Crystal; Space group; Case; experimental value; Theory; Remark; Result
Ni₂Ge₃; P3̄m1; -; -; GGA-PBEsol; without LO-TO splitting; highest-frequency Γ mode without LO–TO splitting 209 1/cm
Bi2RuAlO6; R-3; -; -; r²SCAN; -; total magnetic moment per atom 0.10 Bohr magnetons per atom
Mn₂SeTe; P6̄m2; ε_biax = -2.4% in the (0001) plane; -; GGA-PBEsol; -; total magnetic moment per atom 0.00 Bohr magnetons per atom
InAlN₂; P3m1; -; Al0.5In0.5N (alloy, wurtzite, P63mc): optical gap 2.56 eV (film, sputtered on sapphire, degenerate n-type 10^20-10^21 cm-3, Burstein-Moss shifted); r²SCAN; -; theoretical VBM–CBM gap 1.03 eV
Mg₂CrPO₆; Cmcm; -; -; PBE+U; -; largest on-site spin moment 2.910 μB
InGaAs₂; R3̄m; -; -; CHGNet 0.3.0 (machine-learned potential); -; softest optical mode frequency at q = 0 (negative if unstable) -114.6 1/cm
Pb5S2Se3; R-3m; +0.5% uniaxial strain along [11-20]; -; PET-OMat-S (machine-learned potential); -; "strain energy Es 0.089 meV/atom; uniaxial tensile stress (negative in compression) 0.215 GPa"
Si₄GeSn₃; Cmm2; +1.6% (001) biaxial strain, out-of-plane dimension fixed; -; GFN1-xTB (tight binding); -; "strain energy Es 6.262 meV/atom; mean biaxial stress (tension positive) 2.397 GPa"
Ba2ZrTiO6; P4mm; +1.5% biaxial strain in the (110) plane; -; GGA-PBE; -; out-of-plane strain normal to (110) -0.923 %
TaNbP₂; Imm2; -; -; PW91; -; bulk elastic modulus 196 GPa
Ga₂GeSiO₇; Cm; -; -; SevenNet-0 (machine-learned potential); -; softest optical mode frequency at q = 0 (negative if unstable) 24.99 1/cm
Ga₂AlN₃; P6₃mc; -; -; DFT-LDA; -; average volume per atom 10.8 Å^3/atom